Q: What does PET-OMat-S+D3(BJ) (machine-learned potential) give for In6Se5S [Cm]?
A: The volume is 28.8 Å³ per atom.